{"compound": "alpha-Zr", "space_group": "P63/mmc", "system": "+2.4% uniaxial strain along [11-20], other dimensions held", "method": "PW91", "density of states within about 0.2 eV of the Fermi level [states/eV per atom]": 1.048, "energy relative to the unstrained cell [meV/atom]": 5.594, "uniaxial stress, positive in tension [GPa]": 3.022}